Simulation summary

With DFT (PBEsol), we obtain for CaAg₂ (Imma) a net magnetic moment μ of 0.00 μB/atom.